Computed values

TiAs (P63/mmc, no. 194), started as P63/mmc / DFT-LDA / C33 229.9 GPa / C44 136.8 GPa / Poisson's ratio (Hill) 0.251 / longitudinal sound velocity vl (polycrystalline) 6.340 km/s / aggregate shear-wave velocity VS 3.654 km/s / Debye temperature derived from elastic moduli 475.8 K